Au$_2$RhSc in P4/mmm, +3% [110] uniaxial strain | GGA-PBEsol (remark: without LO-TO splitting) | ω$_{max}$(Γ) 229 cm⁻¹
Fe7Al2 in P-3m1, at 9 GPa | MEAM (force field) (remark: without LO-TO splitting) | ω$_{max}$(Γ) 378 cm⁻¹